We ran r2SCAN on Ba$_3$MgSn$_3$ [Pmmn, orthorhombic] and found that its formation energy is -0.8 eV per atom. When Pt$_2$Cu [P$\bar{3}$m1, trigonal] is calculated with r2SCAN, the formation energy is -0.1 eV per atom. When Pd33Se4 [P4/mmm] is calculated with r2SCAN+rVV10, the formation energy is -0.1 eV per atom. We ran r2SCAN+rVV10 on K2Ag8MnAl5F28 [P4/m] and found that its formation energy is -2.8 eV per atom.